First-principles data

orthorhombic yttrium manganese nickel germanide (Y$_2$Mn$_3$NiGe$_4$) in C222
functional: PBEsol
mean bond length at the Ni site for 4-fold coordination: 2.376 angstrom

orthorhombic scandium cobalt nickel boride (Sc$_2$Co$_5$NiB$_4$) in Cmmm
functional: r2SCAN
mean bond length at the Ni site for 4-fold coordination: 2.050 angstrom